{"compound": "Pb3As2O8", "space_group": "C2, #5", "method": "DFT-PBEsol", "Pb–neighbour distance averaged over the 5 closest atoms [Å]": 2.537}